Computed values

Formula  Space group  Functional  E_form [eV atom⁻¹]
ordered PbSe0.8Te0.2  R3m, No. 160  SevenNet-0 (machine-learned potential)  -0.44